{"compound": "Rb2TeS2", "space_group": "Cmc21", "system": "(001) in-plane biaxial strain of +1%", "method": "r2SCAN", "V/N [Å^3/atom]": 33.5}